Calculated properties

## zinc-blende GaAs (space group F4̄3m), Te-on-As substitution complexed with As on the Ga site, charge 0, spin 1/2, about C3v symmetry, nucleus: As with 4 Ga at 2.44 to 2.45 Å, 5.53 Å from the atom with the most spin, mean of 3 alike
DD-PBE0 on HSE06 geometries results
remark: the isotropic part lacks core polarization
isotropic ⁷⁵As hyperfine coupling a: 51.5 MHz
axial ⁷⁵As hyperfine coupling b (A∥ = a + 2b): 3.78 MHz